When the reaction O-InMe(dmp)* + H2O → O-In(OH)(dmp)* + CH4 (co-reactant's ligand exchange; following O-H* + InMe2(dmp) → O-InMe(dmp)* + CH4; the grafted In is bonded to two OH of the surface; dmp = 3-dimethylaminopropyl) on hydroxylated β-Ga2O3(010), with 5.8 terminal OH and 5.8 bridging OH per nm² (1.37 nm² cell) is calculated with r²SCAN+rVV10, the In-O distance at the transition state (a bond that the reaction forms) is 2.41 Å, the H-O distance at the transition state (a bond that the reaction forms) is 4.75 Å, the H-C distance at the transition state (a bond that the reaction forms) is 1.44 Å, the O-H distance at the transition state (a bond that the reaction breaks, shorter of two) is 0.96 Å, the O-H distance at the transition state (a bond that the reaction breaks, longer of two) is 1.22 Å and the In-C distance at the transition state (a bond that the reaction breaks) is 2.51 Å.